{"formula": "Rh(Me-amd)(CO)2 adsorbed on Rh(111) precovered with 7.6 CO per nm²", "case": "1.57 nm² cell, Me-amd: N,N'-dimethylacetamidinate", "xc": "RPBE//rev-vdW-DF2", "remark": "the same calculation in rev-vdW-DF2 missed its lab check on clean surfaces; a ligand is bound by another atom than usual", "change in adsorption energy from the clean surface (positive if weaker) [eV]": 2.45}
{"formula": "MoH2(EtCp)2 adsorbed on Mo(110) precovered with 9.1 H per nm²", "case": "A = 1.75 nm²", "xc": "r2SCAN+rVV10//rev-vdW-DF2", "remark": "the same calculation in rev-vdW-DF2 missed its lab check on clean surfaces; an adsorbate's ring lies on the surface, and has nearly left its metal; it may split as it lands", "change in adsorption energy from the clean surface (positive if weaker) [eV]": 0.36}
{"formula": "AlH(CH3)2 adsorbed on Al-terminated RuAl(100) precovered with 13.0 F per nm²", "case": "1.07 nm² cell", "xc": "RPBE//rev-vdW-DF2", "remark": "the same calculation in rev-vdW-DF2 missed its lab check on clean surfaces; the surface itself rearranges; it binds differently on the clean surface", "change in adsorption energy from the clean surface (positive if weaker) [eV]": 0.52}
{"formula": "MoOCl₄* on Si-terminated tetragonal MoSi₂(112) precovered with 16.9 Si*/nm²", "case": "A = 1.24 nm²", "xc": "r2SCAN+rVV10//rev-vdW-DF2", "remark": "the same calculation in rev-vdW-DF2 missed its lab check on clean surfaces; the surface itself rearranges; the layer rearranges into a lower form than its reference; it may split as it lands; the layer has a lower arrangement that the search missed", "change in adsorption energy from the clean surface (positive if weaker) [eV]": -0.14}